Simulation summary

1. Co2AlSi2 (P-3m1), +1.5% biaxial strain in the (10-10) plane, other dimensions held: DFT (r2SCAN) lowest zone-center optical phonon frequency (negative if imaginary) 207.1 cm^-1
2. cubic CuIrHfSc (F4̄3m, cubic): rSCAN formation enthalpy -0.69 eV atom⁻¹